Calculated properties

4H-SiC, hafnium replacing carbon, 4H phase, hexagonal carbon site, charge state 0, Hf displaced on relaxation as in a vacancy-interstitial pair, defect density 1e20 cm^-3 by PBEsol (partly with r²SCAN force constants) + T-matrix and Boltzmann transport (remark: the same calculation in r2SCAN missed its lab check; from a small supercell, whose images affect the defect strongly; rough, as it relaxed to another structure than r2SCAN's; that move may be an artifact of one k-point; rough, as its distortion may be an artifact of one k-point) → mode-averaged phonon scattering rate at 2 THz due solely to defect-induced mass disorder 4.8 ns⁻¹, mode-averaged phonon scattering rate at 3 THz due solely to defect-induced mass disorder 64 ns⁻¹, mode-averaged phonon scattering rate at 4 THz due solely to defect-induced mass disorder 730 ns⁻¹, mode-averaged phonon scattering rate at 6 THz due solely to defect-induced mass disorder 110 ns⁻¹, mode-averaged phonon scattering rate at 8 THz due solely to defect-induced mass disorder 62 ns⁻¹, mode-averaged phonon scattering rate at 12 THz due solely to defect-induced mass disorder 88 ns⁻¹
cubic AlAs, boron replacing aluminum, neutral, defect concentration 1 × 10²⁰ cm⁻³ by HSE06 (partly with r²SCAN force constants) + T-matrix and Boltzmann transport (remark: the same calculation in r2SCAN missed its lab check) → mode-averaged phonon scattering rate at 0.5 THz due solely to defect-induced mass disorder 0.00073 ns⁻¹, mode-averaged phonon scattering rate at 1 THz due solely to defect-induced mass disorder 0.013 ns⁻¹, mode-averaged phonon scattering rate at 1.5 THz due solely to defect-induced mass disorder 0.074 ns⁻¹, mode-averaged phonon scattering rate at 2 THz due solely to defect-induced mass disorder 0.31 ns⁻¹, mode-averaged phonon scattering rate at 3 THz due solely to defect-induced mass disorder 3.2 ns⁻¹, mode-averaged phonon scattering rate at 4 THz due solely to defect-induced mass disorder 4.6 ns⁻¹
β-Si3N4 (P6_3/m), sodium replacing silicon, defect charge -3, concentration 1e20 cm⁻³, carrier-phonon scattering not included by PBEsol (partly with r²SCAN force constants) + T-matrix and Boltzmann transport (remark: the same calculation in r2SCAN missed its lab check on dopants that give free carriers; this method makes the pure crystal's conductivity far too high) → mode-averaged phonon scattering rate at 2 THz due solely to defect-induced mass disorder 0.0051 ns⁻¹, mode-averaged phonon scattering rate at 3 THz due solely to defect-induced mass disorder 0.031 ns⁻¹, mode-averaged phonon scattering rate at 4 THz due solely to defect-induced mass disorder 0.076 ns⁻¹, mode-averaged phonon scattering rate at 6 THz due solely to defect-induced mass disorder 0.54 ns⁻¹, mode-averaged phonon scattering rate at 8 THz due solely to defect-induced mass disorder 1.8 ns⁻¹, mode-averaged phonon scattering rate at 12 THz due solely to defect-induced mass disorder 2.8 ns⁻¹
alpha-Al2O3 (R-3c), Cu on Al's site, charge -2, Cu relaxed off the site, no free-carrier scattering, 1e20 defects/cm³ by PBEsol (partly with r²SCAN force constants) + T-matrix and Boltzmann transport (remark: the same calculation in r2SCAN missed its lab check on dopants that give free carriers) → mode-averaged phonon scattering rate at 2 THz due solely to defect-induced mass disorder 0.17 ns⁻¹, mode-averaged phonon scattering rate at 3 THz due solely to defect-induced mass disorder 1.1 ns⁻¹, mode-averaged phonon scattering rate at 4 THz due solely to defect-induced mass disorder 5.3 ns⁻¹, mode-averaged phonon scattering rate at 6 THz due solely to defect-induced mass disorder 92 ns⁻¹, mode-averaged phonon scattering rate at 8 THz due solely to defect-induced mass disorder 75 ns⁻¹, mode-averaged phonon scattering rate at 12 THz due solely to defect-induced mass disorder 33 ns⁻¹
zinc-blende GeSi (F-43m), Cr on Si's site, ordered model, neutral, 2 unpaired electrons, 1e20 defects/cm³ by PBEsol (partly with r²SCAN force constants) + T-matrix and Boltzmann transport (remark: the same calculation in r2SCAN missed its lab check; leaves out scattering by the defect's spin or reorientation; from a small supercell, whose images affect the defect strongly; the real, disordered material conducts heat much less well) → mode-averaged phonon scattering rate at 0.5 THz due solely to defect-induced mass disorder 0.0013 ns⁻¹, mode-averaged phonon scattering rate at 1 THz due solely to defect-induced mass disorder 0.024 ns⁻¹, mode-averaged phonon scattering rate at 1.5 THz due solely to defect-induced mass disorder 0.16 ns⁻¹, mode-averaged phonon scattering rate at 2 THz due solely to defect-induced mass disorder 1.0 ns⁻¹, mode-averaged phonon scattering rate at 3 THz due solely to defect-induced mass disorder 6.7 ns⁻¹, mode-averaged phonon scattering rate at 4 THz due solely to defect-induced mass disorder 4.1 ns⁻¹
α-GaN, cobalt replacing gallium, defect density 1e20 cm-3, -1 charge state, 3 unpaired spins, electron-phonon scattering not included by PBEsol (partly with r²SCAN force constants) + T-matrix and Boltzmann transport (remark: the same calculation in r2SCAN missed its lab check on dopants that give free carriers; leaves out scattering by the defect's spin or reorientation) → mode-averaged phonon scattering rate at 1 THz due solely to defect-induced mass disorder 0.0012 ns⁻¹, mode-averaged phonon scattering rate at 1.5 THz due solely to defect-induced mass disorder 0.0061 ns⁻¹, mode-averaged phonon scattering rate at 2 THz due solely to defect-induced mass disorder 0.020 ns⁻¹, mode-averaged phonon scattering rate at 3 THz due solely to defect-induced mass disorder 0.12 ns⁻¹, mode-averaged phonon scattering rate at 4 THz due solely to defect-induced mass disorder 0.68 ns⁻¹, mode-averaged phonon scattering rate at 6 THz due solely to defect-induced mass disorder 3.7 ns⁻¹
bixbyite In2O3, magnesium replacing indium, 1 × 10²⁰ cm⁻³ defects in the -1 charge state on C2 indium sites, excluding phonon scattering by free carriers by r²SCAN + T-matrix and Boltzmann transport (remark: this method missed its lab check on dopants that give free carriers) → mode-averaged phonon scattering rate at 0.5 THz due solely to defect-induced mass disorder 0.0095 ns⁻¹, mode-averaged phonon scattering rate at 1 THz due solely to defect-induced mass disorder 0.14 ns⁻¹, mode-averaged phonon scattering rate at 1.5 THz due solely to defect-induced mass disorder 0.67 ns⁻¹, mode-averaged phonon scattering rate at 2 THz due solely to defect-induced mass disorder 2.0 ns⁻¹, mode-averaged phonon scattering rate at 3 THz due solely to defect-induced mass disorder 9.3 ns⁻¹, mode-averaged phonon scattering rate at 4 THz due solely to defect-induced mass disorder 32 ns⁻¹
ZB GaAs, aluminum replacing gallium, neutral, defect concentration 1 × 10²⁰ cm⁻³ by PBEsol (partly with r²SCAN force constants) + T-matrix and Boltzmann transport (remark: the same calculation in r2SCAN missed its lab check) → mode-averaged phonon scattering rate at 0.5 THz due solely to defect-induced mass disorder 0.0050 ns⁻¹, mode-averaged phonon scattering rate at 1 THz due solely to defect-induced mass disorder 0.094 ns⁻¹, mode-averaged phonon scattering rate at 1.5 THz due solely to defect-induced mass disorder 0.72 ns⁻¹, mode-averaged phonon scattering rate at 2 THz due solely to defect-induced mass disorder 4.5 ns⁻¹, mode-averaged phonon scattering rate at 3 THz due solely to defect-induced mass disorder 25 ns⁻¹, mode-averaged phonon scattering rate at 4 THz due solely to defect-induced mass disorder 4.0 ns⁻¹
wurtzite ZnO (P6_3mc), erbium replacing zinc, defect charge +1, concentration 1e20 cm⁻³, carrier-phonon scattering not included by r²SCAN + T-matrix and Boltzmann transport (remark: this method missed its lab check on dopants that give free carriers; the longest shear waves are probably too slow) → mode-averaged phonon scattering rate at 0.5 THz due solely to defect-induced mass disorder 0.032 ns⁻¹, mode-averaged phonon scattering rate at 1 THz due solely to defect-induced mass disorder 0.60 ns⁻¹
cubic BAs (F-43m), F on As's site, charge -1, 1 unpaired electron, F relaxed off the site, no free-carrier scattering, 1e20 defects/cm³ by r²SCAN + T-matrix and Boltzmann transport (remark: this method missed its lab check on dopants that give free carriers; leaves out scattering by the defect's spin or reorientation) → mode-averaged phonon scattering rate at 1.5 THz due solely to defect-induced mass disorder 0.12 ns⁻¹, mode-averaged phonon scattering rate at 2 THz due solely to defect-induced mass disorder 0.36 ns⁻¹, mode-averaged phonon scattering rate at 3 THz due solely to defect-induced mass disorder 1.8 ns⁻¹, mode-averaged phonon scattering rate at 4 THz due solely to defect-induced mass disorder 6.1 ns⁻¹, mode-averaged phonon scattering rate at 6 THz due solely to defect-induced mass disorder 36 ns⁻¹, mode-averaged phonon scattering rate at 8 THz due solely to defect-induced mass disorder 58 ns⁻¹
beta-Ga2O3 (C2/m), As on Ga's site, octahedral Ga site, neutral, 1e20 defects/cm³ by r²SCAN + T-matrix and Boltzmann transport (remark: this method missed its lab check; the longest shear waves are probably too slow) → mode-averaged phonon scattering rate at 1 THz due solely to defect-induced mass disorder 0.00045 ns⁻¹
monoclinic HfO2, scandium replacing hafnium, defect charge -1, concentration 1e20 cm⁻³, carrier-phonon scattering not included by PBEsol (partly with r²SCAN force constants) + T-matrix and Boltzmann transport (remark: the same calculation in r2SCAN missed its lab check on dopants that give free carriers; the host's anharmonic force constants fit less well than usual) → mode-averaged phonon scattering rate at 1.5 THz due solely to defect-induced mass disorder 0.61 ns⁻¹, mode-averaged phonon scattering rate at 2 THz due solely to defect-induced mass disorder 1.9 ns⁻¹, mode-averaged phonon scattering rate at 3 THz due solely to defect-induced mass disorder 11 ns⁻¹, mode-averaged phonon scattering rate at 4 THz due solely to defect-induced mass disorder 36 ns⁻¹, mode-averaged phonon scattering rate at 6 THz due solely to defect-induced mass disorder 50 ns⁻¹, mode-averaged phonon scattering rate at 8 THz due solely to defect-induced mass disorder 28 ns⁻¹
wurtzite AlN (P6_3mc), nickel replacing aluminum, neutral charge state, spin moment 3 μB, defect density 1×10²⁰ cm⁻³ by PBEsol (partly with r²SCAN force constants) + T-matrix and Boltzmann transport (remark: the same calculation in r2SCAN missed its lab check; leaves out scattering by the defect's spin or reorientation) → mode-averaged phonon scattering rate at 2 THz due solely to defect-induced mass disorder 0.21 ns⁻¹, mode-averaged phonon scattering rate at 3 THz due solely to defect-induced mass disorder 1.3 ns⁻¹, mode-averaged phonon scattering rate at 4 THz due solely to defect-induced mass disorder 6.0 ns⁻¹, mode-averaged phonon scattering rate at 6 THz due solely to defect-induced mass disorder 86 ns⁻¹, mode-averaged phonon scattering rate at 8 THz due solely to defect-induced mass disorder 50 ns⁻¹, mode-averaged phonon scattering rate at 12 THz due solely to defect-induced mass disorder 40 ns⁻¹
wurtzite BeO, nitrogen replacing oxygen, defect charge -1, concentration 1e20 cm⁻³, carrier-phonon scattering not included by r²SCAN + T-matrix and Boltzmann transport (remark: this method missed its lab check on dopants that give free carriers; the change in the bonds probably reaches beyond the atoms calculated) → mode-averaged phonon scattering rate at 3 THz due solely to defect-induced mass disorder 0.0023 ns⁻¹, mode-averaged phonon scattering rate at 4 THz due solely to defect-induced mass disorder 0.0073 ns⁻¹, mode-averaged phonon scattering rate at 6 THz due solely to defect-induced mass disorder 0.039 ns⁻¹, mode-averaged phonon scattering rate at 8 THz due solely to defect-induced mass disorder 0.14 ns⁻¹, mode-averaged phonon scattering rate at 12 THz due solely to defect-induced mass disorder 1.2 ns⁻¹, mode-averaged phonon scattering rate at 16 THz due solely to defect-induced mass disorder 1.8 ns⁻¹
c-BP, sulfur replacing phosphorus, defect charge +1, concentration 1e20 cm⁻³, carrier-phonon scattering not included by HSE06 (partly with r²SCAN force constants) + T-matrix and Boltzmann transport (remark: the same calculation in r2SCAN missed its lab check on dopants that give free carriers) → mode-averaged phonon scattering rate at 1.5 THz due solely to defect-induced mass disorder 4.1e-05 ns⁻¹, mode-averaged phonon scattering rate at 2 THz due solely to defect-induced mass disorder 0.00013 ns⁻¹, mode-averaged phonon scattering rate at 3 THz due solely to defect-induced mass disorder 0.00073 ns⁻¹, mode-averaged phonon scattering rate at 4 THz due solely to defect-induced mass disorder 0.0026 ns⁻¹, mode-averaged phonon scattering rate at 6 THz due solely to defect-induced mass disorder 0.022 ns⁻¹, mode-averaged phonon scattering rate at 8 THz due solely to defect-induced mass disorder 0.13 ns⁻¹
C (Fd-3m), vanadium at a substitutional site, 1E20 defects/cm3 of charge +1, V relaxes away from the ideal site, phonon scattering by carriers not included by HSE06 (partly with r²SCAN force constants) + T-matrix and Boltzmann transport (remark: the same calculation in r2SCAN missed its lab check on dopants that give free carriers; from a small supercell, whose images affect the defect strongly) → mode-averaged phonon scattering rate at 4 THz due solely to defect-induced mass disorder 0.51 ns⁻¹, mode-averaged phonon scattering rate at 6 THz due solely to defect-induced mass disorder 3.6 ns⁻¹, mode-averaged phonon scattering rate at 8 THz due solely to defect-induced mass disorder 20 ns⁻¹, mode-averaged phonon scattering rate at 12 THz due solely to defect-induced mass disorder 340 ns⁻¹, mode-averaged phonon scattering rate at 16 THz due solely to defect-induced mass disorder 100 ns⁻¹, mode-averaged phonon scattering rate at 24 THz due solely to defect-induced mass disorder 73 ns⁻¹
cubic GaP, boron replacing gallium, neutral, defect concentration 1 × 10²⁰ cm⁻³ by PBEsol (partly with r²SCAN force constants) + T-matrix and Boltzmann transport (remark: the same calculation in r2SCAN missed its lab check) → mode-averaged phonon scattering rate at 0.5 THz due solely to defect-induced mass disorder 0.0077 ns⁻¹, mode-averaged phonon scattering rate at 1 THz due solely to defect-induced mass disorder 0.13 ns⁻¹, mode-averaged phonon scattering rate at 1.5 THz due solely to defect-induced mass disorder 0.70 ns⁻¹, mode-averaged phonon scattering rate at 2 THz due solely to defect-induced mass disorder 2.6 ns⁻¹, mode-averaged phonon scattering rate at 3 THz due solely to defect-induced mass disorder 25 ns⁻¹